DFT results

Formula	Symmetry	Case	Theory	Remark	Isotropic hyperfine interaction with the ²⁹Si nucleus [MHz]	²⁹Si anisotropic hyperfine parameter b (with A∥ = a + 2b) [MHz]
diamond cubic Si	Fd-3m, cubic	tellurium at a substitutional site neighboring interstitial oxygen, charge +1, spin 1/2, about Cs symmetry, nucleus: Si with 3 Si at 2.32 to 2.35 Å and 1 Te at 2.68 Å, with the most spin, mean of 2 alike	PBEsol on HSE06 geometries	probably depends on the cell's size; the isotropic part lacks core polarization	-17.9	-10.3
4H-SiC	P63mc	vanadium (V, which isn't a vacancy) on Si's site next to interstitial F, 4H polytype, charge -2, spin 1, on the hexagonal site of Si, about Cs symmetry, nucleus: Si with 4 C at 1.82 to 1.90 Å, 3.11 Å from the atom with the most spin, mean of 2 alike	r²SCAN on HSE06 geometries	the isotropic part lacks core polarization	-14.2	-0.64